First-principles data

According to PBE, a neutral missing lithium atom in tetragonal γ-lithium aluminium oxide (32-atom cell) has a net spin magnetisation per cell of 1 μB and a maximum spin magnetic moment on a single atom of 0.144 μB.
According to PBEsol, Cu substituting for Zn in Be3ZnO3Se (Pm) (1 in 4) (remark: doubtful) has a net spin magnetisation per cell of 0.333 μB and a maximum spin magnetic moment on a single atom of 0.055 μB.
At the LDA level, P substituting for O in stishovite (SiO2) (P42/mnm) (1 in 16) shows a net spin magnetisation per cell of 1 μB and a maximum spin magnetic moment on a single atom of 0.329 μB.
At the PBEsol level, a neutral O vacancy (site 3 of 4) in Fe2TeSO8F2 (C2) (28-atom cell) shows a net spin magnetisation per cell of 0.000 μB and a maximum spin magnetic moment on a single atom of 3.679 μB.